Compound; System; Theory; Remark; Hf 4f7/2 XPS binding energy referred to the vacuum level of the surface before adsorption and calibrated to a single measured peak [eV]
bare monoclinic-phase HfO2 (001) substrate; "surface Hf atom (bonded to 5 O, and to O of the adsorbate; 0.9 Å below the adsorbate-free surface's top heavy atom) beside intact adsorbed EtOH, coverage 0.95 per nm²"; r2SCAN ΔSCF on r2SCAN+rVV10 geometries; "its lab check passed, but had no case like this; the surface is metastable, as it has a lower form; its calibration, in a metal, may not carry over; at best metastable, as a reacted form is lower; less sure for a transition metal in a compound"; 22.22
dried amorphous SiO2, with strained, exposed Si and 1.4 free OH per nm²; Hf atom (bonded to 3 N and 5 C, and to O of the surface) of intact adsorbed HfCp(NMe2)3, coverage 0.69 per nm²; PBEsol ΔSCF on r2SCAN+rVV10 geometries; "its lab check passed, but had no case like this; one small patch, and a learned potential made the glass; the surface is metastable, as it has a lower form; partly dissociated, with a bond stretched by over 18%; its calibration, in a metal, may not carry over; less sure for a transition metal in a compound"; 22.07